First-principles data

free-standing HfO₂ slab (parent phase: polar orthorhombic Pca21, orientation: (011), cation layers: 8), polar axis c, with 2 × (O replaced by 2 F) on each face per 37 Å² cell by r2SCAN on r2SCAN+rVV10 geometries (remark: not checked against measurements; includes the effect of the field from its faces' net charge; rough, as the bare film leaves this phase) => energy change from the bare film (per O replaced by 2 F, taking up HF and giving off H2O, negative if favorable) -2.054 eV
free-standing Hf₀.₅Zr₀.₅O₂ slab (parent phase: polar orthorhombic Pca21, orientation: (001), cation layers: 6), polar axis c, Hf and Zr in alternate planes, with 1 × (O added as a peroxide) on each face per 26 Å² cell, faces named by its polarization as cut by HSE06 on r2SCAN+rVV10 geometries (remark: not checked against measurements; the film left that phase as it relaxed, and what it became depends on the search; rough, as the bare film leaves this phase) => energy change from the bare film (per O added as a peroxide, taking up O2, negative if favorable) 0.127 eV
free-standing ZrO₂ slab (parent phase: polar orthorhombic Pca21, orientation: (101), cation layers: 8), polar axis c, in-plane lattice relaxed, with areas as cut, with 1 × (OH⁻ added on the positive face and H⁺ added on the negative face) per 37 Å² cell by HSE06 on r2SCAN+rVV10 geometries (remark: not checked against measurements; rough, as the bare film leaves this phase) => energy change from the bare film (per pair of charges put on the faces, taking up H2O, negative if favorable) -2.820 eV